Computed values

| formula | space group | theory | enthalpy of formation [eV per atom] |
|---|---|---|---|
| O6Rb3TlY2 | C2/m | r2SCAN meta-GGA | -2.32 |
| Dy2CuO4 | Cmce | DFT (PBEsol) | -2.79 |
| As2Ba3S8 | C2 | r2SCAN meta-GGA | -1.30 |
| CoKO2 | P4/nmm | DFT (PBE) | -1.17 |
| Al2LaLuO6 | Imm2 | r2SCAN meta-GGA | -3.56 |
| BiMgNi | Pnma | r2SCAN meta-GGA | -0.10 |
| BaGa2Te4 | Cccm | r2SCAN meta-GGA | -0.95 |
| CoNaS2 | I-42d | DFT (PBE) | -0.58 |
| BaCrF4 | C2/m | r2SCAN+U | -3.36 |
| CaNiGe | P4/nmm | r2SCAN meta-GGA | -0.56 |
| ordered Cs0.5Li0.5AsO3 | C2 | r2SCAN meta-GGA | -1.62 |
| AgFe2O4 | C2/m | r2SCAN+U | -1.14 |
| O4RhRu | Cmmm | r2SCAN meta-GGA | -1.10 |
| Ni2Sc3Si | Cmcm | r2SCAN meta-GGA | -0.59 |
| Au2Mn6Pd | Immm | r2SCAN meta-GGA | -0.34 |
| KLiSi2O5 | P21 | r2SCAN meta-GGA | -2.78 |